DFT results

DFT-PBEsol predicts that NbCo (space group Pm-3m, #221) has an elastic Debye temperature of 334.0 K.